Compound & Symmetry & Theory & Remark & Theoretical E$_{g}$ (direct) [eV] \\
\hline
monoclinic SmRh$_{3}$O$_{6}$ & C2/m, #12 & HSE & 4f levels left out & 3.44 \\
tetragonal gallium antimonate & I4$_{1}$md, #109 & HSE & - & 2.84 \\